First-principles data

MnMoP$_2$ (P6$_3$/mmc) by r²SCAN -> calculated bandgap energy 0.00 eV
MgV$_5$O$_{12}$ (C2), +2% [100] uniaxial strain by HSE12s -> max. atomic spin moment m$_s$ 2.322 μ_B, strain energy per atom 1.343 meV per atom, longitudinal stress in uniaxial tension (+) or compression (−) 1.625 GPa